Calculated properties

At the PBEsol level, Y₃Co₂Sn₃(010) (space group C2/m) (8.6 Å film) shows a density of states within about 0.2 eV of the Fermi energy of 0.913 states/eV per atom.